DFT results

Within r2SCAN+rVV10+SOC, CS2 (carbon bisulfide) (space group P42/mnm, #136) is found to have a computed smallest direct gap of 3.111 eV.
Within DFT-PBEsol, LuMnRh2 (space group Pmmm) (on the lattice of TiMnRh2) is found to have a mean distance to the nearest neighbour of 2.639 Å and a mean distance from the Lu site to its 12 nearest neighbours of 2.703 Å.